DFT results

compound	symmetry	case	method	remark	result
Mg2InPN4	#31	substitutional Ge impurity at the In site, 1 out of 8	GGA-PBEsol	-	total spin magnetic moment of the cell 0.926 μ_B; largest atomic spin magnetic moment 0.099 μ_B
Ga4Al3P3As4	Cm	Hg substituting for Al (next to 2 As and 2 P), 1 in 6	GGA-PBEsol	doubtful	total spin magnetic moment of the cell 0.254 μ_B; largest atomic spin magnetic moment 0.026 μ_B
MgTi	#129	substitutional Mn impurity at the Mg site, 1 out of 18	r2SCAN+rVV10	doubtful	total spin magnetic moment of the cell 3.519 μ_B
beta-GaS	P63/mmc	Ru substituting for Ga, 1 in 16	MS-B86bl	doubtful: the moment doesn't fit the electron count, so bands are partly filled on this k-mesh	total spin magnetic moment of the cell 0.875 μ_B; largest atomic spin magnetic moment 0.492 μ_B
Sr3YRhO6	#167	substitutional Eu impurity at the Y site, 1 out of 4	GGA-PBEsol	-	total spin magnetic moment of the cell 6 μ_B; largest atomic spin magnetic moment 6.146 μ_B
Th3P4-type Zr3N4	-	substitutional Gd impurity at the Zr site, 1 out of 12	GGA-PBEsol	doubtful	total spin magnetic moment of the cell 6.889 μ_B; largest atomic spin magnetic moment 6.801 μ_B
BSF	#38	substitutional Cl impurity at the S site, 1 out of 8	MS-B86bl	doubtful: the moment doesn't fit the electron count, so bands are partly filled on this k-mesh	total spin magnetic moment of the cell 0.564 μ_B; largest atomic spin magnetic moment 0.090 μ_B
CoTcCl6	#162	neutral Tc-on-Cl antisite defect, 24 atoms per supercell	rVV10	doubtful: the cell isn't fully relaxed	total spin magnetic moment of the cell 2 μ_B; largest atomic spin magnetic moment 2.361 μ_B
YScO3	#74	substitutional Ba impurity at the Y site, 1 out of 6	r2SCAN-L	-	total spin magnetic moment of the cell 0.999 μ_B; largest atomic spin magnetic moment 0.476 μ_B
Ca2MgO3	#164	substitutional P impurity at the O site (next to 3 Ca and 3 Mg), 1 out of 12	r²SCAN	-	total spin magnetic moment of the cell 1 μ_B; largest atomic spin magnetic moment 0.434 μ_B
Al6C3N2	#166	substitutional Co impurity at the Al site (next to 3 C), 1 out of 18	GGA-PBEsol	doubtful: the moment doesn't fit the electron count, so bands are partly filled on this k-mesh	total spin magnetic moment of the cell 1.625 μ_B; largest atomic spin magnetic moment 1.035 μ_B
PdSnSe3	#12	neutral vacancy on the Pd sublattice, 30 atoms per supercell	TASK	-	total spin magnetic moment of the cell 2 μ_B; largest atomic spin magnetic moment 0.300 μ_B
ZnMoF6	-	substitutional Fe impurity at the Mo site in a sheet, 1 out of 4	r²SCAN	-	total spin magnetic moment of the cell 10 μ_B; largest atomic spin magnetic moment 4.181 μ_B
MgCd5STe5	#156	neutral Cd-on-Te antisite defect (site 1 of 5), 36 atoms per supercell	GGA-PBEsol	doubtful	total spin magnetic moment of the cell 0.455 μ_B; largest atomic spin magnetic moment 0.059 μ_B
MnBi2Te4	#2	neutral Bi-on-Te antisite defect (site 3 of 4), 28 atoms per supercell	optPBE-vdW	not the ground state	total spin magnetic moment of the cell 19 μ_B; largest atomic spin magnetic moment 4.180 μ_B
Mg2NiBr6	#12	substitutional Te impurity at the Br site (next to 2 Mg and 1 Ni), 1 out of 18	LDA+U	-	total spin magnetic moment of the cell 4.999 μ_B; largest atomic spin magnetic moment 1.606 μ_B
LuSi2NbO8	I-4	neutral Nb vacancy, 48-atom cell	LDA	-	total spin magnetic moment of the cell 5.001 μ_B; largest atomic spin magnetic moment 0.422 μ_B
Ca3BPO3	#194	substitutional Ge impurity at the B site, 1 out of 6	AM05	-	total spin magnetic moment of the cell 1 μ_B; largest atomic spin magnetic moment 0.256 μ_B
LaCo2SiP	#107	substitutional B impurity at the P site, 1 out of 5	GGA-PBEsol	doubtful	total spin magnetic moment of the cell 0.000 μ_B
BeGePAs	#24	neutral vacancy on the P sublattice, 64 atoms per supercell	r2SCAN+D3(BJ)-ATM	-	total spin magnetic moment of the cell 1 μ_B; largest atomic spin magnetic moment 0.131 μ_B
ordered In0.875Al0.125As0.625Sb0.375	#6	substitutional Sn impurity at the As site (site 1 of 5), 1 out of 10	r2SCAN+rVV10	doubtful	total spin magnetic moment of the cell 0.259 μ_B; largest atomic spin magnetic moment 0.054 μ_B
Ga2Al2P3Sb	Amm2	Sn substituting for Sb, 1 in 4	HSE	doubtful	total spin magnetic moment of the cell 0.000 μ_B; largest atomic spin magnetic moment 0.000 μ_B
Ba2P7Br	#11	neutral vacancy on the P sublattice (site 5 of 5), 40 atoms per supercell	GGA-PBEsol	-	total spin magnetic moment of the cell 0.999 μ_B; largest atomic spin magnetic moment 0.134 μ_B
HAlSO5	#15	substitutional Pb impurity at the Al site, 1 out of 4	r²SCAN	-	total spin magnetic moment of the cell 1 μ_B; largest atomic spin magnetic moment 0.213 μ_B